DFT results

1. MnFeSi₈ (No. 65): PBEsol ΔE_mix vs. I4/mmm FeSi₄ and I4/mmm MnSi₄ 1.728 meV/atom, Poisson's ratio (Voigt–Reuss–Hill average) 0.272, vL (polycrystal) 8.074 km/s, aggregate shear-wave velocity VS 4.518 km/s, Debye temperature derived from elastic moduli 619.5 K